Calculations on As on Ge's site in rutile GeO2 (space group P42/mnm) (in its lowest form at each charge) with hybrid DFT (HSE06) (remark: not checked against measurements) yield a charge-state -1 relaxation volume, Fermi level pinned to the valence band edge of 11.0 Å3, a relaxation volume (charge state -1, electron reservoir at the CBM) of 2.5 Å3, a ∂E^f/∂ε_biax, (001) plane, tensile ε > 0, q = -1, E_F = VBM of -175 meV/% and a ∂E_form/∂ε for [100] uniaxial loading with free lateral relaxation, tensile strain positive, charge -1, Fermi energy at the VBM of -48 meV/%.
With hybrid DFT (HSE06), we obtain for a hafnium–oxygen divacancy (V_Hf–V_O) in HfO2 (space group Pca21) (charge -3, spin 1/2, on the O site with 3 Hf at a mean 2.10 Å, about C1 symmetry, nucleus: O with 3 Hf at 2.05 to 2.16 Å, 2.11 Å from the atom with the most spin) (remark: the electron may be partly the host's own) a p-orbital spin population in the atom's PAW sphere of 0.003 electrons.
Calculations on an O atom (bonded to C and Ni; one of 2 alike) of gaseous bis(1-dimethylamino-2-propoxo)nickel (Ni(dmap)2) (free gas-phase molecule) with r2SCAN ΔSCF on r2SCAN+rVV10 geometries (remark: its lab check passed, but lacked some of these elements) yield an O 1s ionization potential (IP, relative to vacuum, aligned to one experimental line) of 535.14 eV, a ΔBE(O 1s) vs. gas-phase H2O (reference O bonded to 2 H) of -4.76 eV, an initial-state term of ΔE_B(O 1s) relative to O attached to 2 H in H2O gas of -1.98 eV and a final-state relaxation contribution to the O 1s chemical shift from oxygen bonded to 2 hydrogen atoms in the free H2O molecule of -2.78 eV.
With r2SCAN-D4/SMD//B3LYP-D4, we obtain for NH3-assisted hydrolysis of the Si–Ge bond in the SiGe cluster model Si(GeH3)(OH)2-GeH3 in aqueous solution (1 M etchant, 3 more waters treated explicitly, associative channel) (remark: this method missed its lab check; the change with temperature is unreliable; ωB97M-V's barriers for Ge and SiGe are far above those from measured etch rates) a log10(k_Eyring/s⁻¹) per bond at 80 °C with 1 mol/L etchant of 3.6.
With r2SCAN + transition-state theory with a kT/h prefactor, we obtain for regular O atom near the a-SiO2/a-InGaZnO4 interface (4.2 Å into the amorphous InGaZnO4 from interface 1, total charge +1, reaction: O-H → H on another O, sought towards the channel's middle) (remark: one path at one site in one model; not checked against measurements) a zero-point-corrected log10 of the reverse reaction rate in s⁻¹ at 125 °C of 10.5 and a zero-point-corrected log10 of the reverse reaction rate in s⁻¹ at 400 °C of 11.7.
Calculations on 4H-SmAlO3 (cell relaxed at zero pressure) with DFT (PBEsol) (remark: not checked against measurements; the 4H hexagonal cell's phonons weren't tested) yield an E_rel (perovskite reference) of 516.8 meV per formula unit.
With optB88-vdW//rev-vdW-DF2, we obtain for CoH(PF3)2(a) → Co(PF3)2(a) + H(a) on CoSi(100)-Co/Si (remark: this method puts whole depositions too far uphill; a bond is so stretched that an adsorbate may be little more than its pieces) a reaction energy relative to isolated adsorbed species, without coadsorbate interactions of 0.20 eV.
Calculations on an O atom (bonded to 1 O at 1.46 Å and 2 Hf at 2.17 to 2.18 Å; 0.0 Å from the defect's centre; 1.8 Å into the amorphous HfO2 from the interface) at an O dangling bond (backed by two Hf) (charge +1; 1.8 Å into the amorphous HfO2 from the interface) in a stack of a-HfO2 on monolayer MoS2 with HSE06 on HSE06+D3(BJ) geometries (remark: one small model of the interface) yield an oxygen partial atomic charge (IAO scheme, ground state) of -0.43 e.
Calculations on an F atom (in C2F3O2, which has no bond to the surface; bonded to C; one of 3 alike) of reacted CF3COOH (split into C2F3O2 (with no bond to the surface) and H (on N)) on (0001) surface of β-Si3N4 with NH2 and NH coverages of 6.0 and 6.0 nm⁻² (θ = 0.67 nm⁻²) with PBEsol ΔSCF on r2SCAN+rVV10 geometries (remark: its lab check passed, but had no case like this; other products may be lower) yield a F 1s binding energy (referenced to the vacuum level of the adsorbate-free surface, calibrated to one measured line) of 692.02 eV.
With LAK on r2SCAN geometries, we obtain for an In atom (with a share of the trapped electrons; neighbours O at 2.12, 2.14, 2.39 and 2.43 Å; nearest metal Ga at 2.64 Å; 1.92 Å from the defect) at an O vacancy (charge 0; the missing O was bonded to 1 In, 1 Ga and 2 Zn; nearest metals Ga at 1.5 Å, In at 1.9 Å, Zn at 2.4 Å, Zn at 2.5 Å and Zn at 3.6 Å) in a-InGaZnO4 at a low density of 5.24 g/cm³ (remark: such values missed their lab check, which had only other elements; a learned potential made the glass) a ¹¹⁵In NQCC (C_Q) of -373 MHz and an asymmetry parameter η of the electric field gradient tensor of 0.53.
Calculations on substitutional B on the Ni site 0.7 Å below the Ni-terminated δ-Ni2Si(100) surface (unit cell with b < a < c) with BEEF-vdW on rescaled rev-vdW-DF2 geometries (remark: the same calculation in rev-vdW-DF2 missed its lab check on pure metals) yield an energy of segregation from the corresponding site 3.8 Å deep to this site (negative if favorable) of -0.22 eV.
With r2SCAN+rVV10, we obtain for Ni-doped polar orthorhombic HfO2 (Pca2₁) with Ni on 6.25% of cation sites and charge-compensating vacancies on 3.12% of O sites (fully relaxed, single Hf30Ni2O62 SQS) (remark: not checked against measurements) a tr(ε_∞)/3 of 4.70.
With DFT (r2SCAN), we obtain for the bcc W(110) / 12.3 Si atoms per nm² / bcc W(110) junction (listed from the bottom up, close-packed rows parallel) (remark: an idealized interface) a mean net atomic charge of interlayer Si (Bader analysis) of -0.33 e and a minimum Si-W distance of 2.52 Å.
With B2GP-PLYP-D3(BJ)//ωB97X-D3(BJ), we obtain for gaseous RuH(PF3)4 (name: hydridotetrakis(trifluorophosphine)ruthenium) (remark: not checked against measurements) a vertical ionization energy of 8.25 eV, an adiabatic ionization energy (AIE) of 7.36 eV, an electron affinity (vertical) of 2.71 eV, an EA_adiab of 3.65 eV and a first VDE of the corresponding monoanion of 4.93 eV.
With LAK on r2SCAN geometries, we obtain for Fd-3m Ge_(1−x)Sb_x with x = 1.85% (8.1×10²⁰ substitutional Sb atoms per cm³) (periodically repeated neutral dopants, lattice constants fixed at the undoped r2SCAN values, no SOC, L-point conduction band edge) (remark: not checked against measurements) a conduction valley offset ΔE_Γ from the band edge (undoped host) of 0.032 eV, a dopant-induced change in the offset of the zone-center conduction valley from the band edge of 0.017 eV, an energy above the CBM of the electron valley 0.81 of the way from the zone center to X, without doping of 0.300 eV and a doping-induced change in the Δ-valley energy (k = 0.81 ΓX) relative to the conduction band edge of -0.014 eV.
Calculations on substitutional Mn on the Fe site at the 1/2⟨111⟩ edge dislocation in Fe (space group Im-3m) (b = 1/2⟨111⟩, line direction ⟨112⟩, slip plane (110), defect spacing of 7.0 Å along the line) with RPBE (remark: functionals differ widely in iron) yield a Hirshfeld-projected atomic moment of manganese at a bulk site, away from the dislocation of 2.46 Bohr magnetons.
Calculations on the reaction O-AlMe2* + NH3 → O-AlMe(NH2)* + CH4 (co-reactant's ligand exchange; following O-H* + AlMe3 → O-AlMe2* + CH4; the grafted Al is bonded to one O and one OH of the surface) on hydroxylated (101) surface of α-cristobalite SiO2, 4.9 OH nm⁻², all single silanols (cell cross-section 1.63 nm² parallel to the surface) with transition-state theory on rev-vdW-DF2//r2SCAN+rVV10 (remark: r2SCAN+rVV10 missed its lab check on barriers) yield a log10(rate/s⁻¹) per free site from the gas at 1 Torr, 300 °C of 3.5, a log10(rate/s⁻¹) per free site from the gas at 1 Torr, 400 °C of 3.3, a common logarithm of the rate constant in s⁻¹ for the adsorbed reactant to cross the barrier at 100 °C of 1.5, a common logarithm of the rate constant in s⁻¹ for the adsorbed reactant to cross the barrier at 200 °C of 3.6, a common logarithm of the rate constant in s⁻¹ for the adsorbed reactant to cross the barrier at 300 °C of 5.0 and a common logarithm of the rate constant in s⁻¹ for the adsorbed reactant to cross the barrier at 400 °C of 5.9.
With CCSD(T)//PBE0-D3(BJ), we obtain for the gas-phase reaction BMe(NMe2)2 → B(NMe2)2 + Me (remark: not checked against measurements) a bond strength as the dissociation enthalpy at T = 298 K of 416.7 kJ/mol.
With DFT (r2SCAN), we obtain for O_i in a-In-Ga-Zn-O (In:Ga:Zn = 2:3:1) (at a site where it relaxes in charge state 0 to a peroxide ion, with O–Ga bonds of 1.93 and 1.96 Å on one O and 2.00 and 2.07 Å on the other) (remark: a learned potential made the glass; not checked against measurements, and a related check on crystals missed; one site in one model; includes a lasting rearrangement of the glass) an ε(0/-2) − E_v of 0.90 eV.
Calculations on the gas-phase dissociative electron attachment e⁻ + Hf(MeCp)2Me → Hf(MeCp)Me⁻ + MeCp with B2GP-PLYP-D3(BJ)//ωB97X-D3(BJ) (remark: not checked against measurements; spin-contaminated) yield a thermodynamic threshold (T = 0 K) of 4.50 eV.
Calculations on the reaction Hf(OiPr)4 → Hf(OiPr)3* + OiPr* (with further changes of bonds; Hf(OiPr)4 = tetraisopropoxohafnium) on bare C54-TiSi2(001) slab (cell footprint 1.57 nm²) with RPBE//r2SCAN+rVV10 (remark: r2SCAN+rVV10 missed its lab check on barriers; a higher saddle may lie on the way; a lower path may exist; other bonds change too; the slab has a lower form) yield a TS energy relative to separated reactants of 0.04 eV.
Calculations on the reaction CHCHCHC* → CCHCHC* + H* on Ru(10-11) with r2SCAN+rVV10//rev-vdW-DF2 (remark: the same calculation in rev-vdW-DF2 missed its lab check) yield a transition-state energy relative to the adsorbed reactant of 0.48 eV.
With hybrid DFT (HSE06), we obtain for interstitial O in amorphous In-Ga-Zn oxide (In:Ga:Zn = 3:2:1) (at a site where it rests at charge 0 as a peroxide ion, with O bonded to Ga at 1.86 Å, In at 2.18 Å, and O bonded to Ga at 2.16 Å, In at 2.17 Å, Fermi level at the conduction band minimum, against ½O2) (remark: a learned potential made the glass; not checked against measurements, and a related check on crystals missed; a single hole may be bound too weakly; one site in one model; includes a lasting rearrangement of the glass) a formation energy in charge state -1 of 0.41 eV.
Calculations on interstitial H in amorphous In-Ga-Zn oxide (In:Ga:Zn = 1:4:1) (174-atom sample no. 3) with r2SCAN + transition-state theory (remark: a learned potential made the glass; the activation energy is too high, to judge by measurements) yield a log10 D (cm²/s) at 100 °C, q = +1 of -19.6, a log10 D (cm²/s) at 200 °C, q = +1 of -15.8, a log10 D (cm²/s) at 300 °C, q = +1 of -13.4 and a log10 D (cm²/s) at 400 °C, q = +1 of -11.6.